Ge5C [I-4m2], neutral Ge vacancy (site 2 of 3), 30-atom cell; PW91; D(E) averaged from about 0.4 eV below to about 0.4 eV above E$_F$ 0.127 states/eV per atom
Si4GeSn3 [R3m]; PBEsol; D(E) averaged from about 0.4 eV below to about 0.4 eV above E$_F$ 0.147 states/eV per atom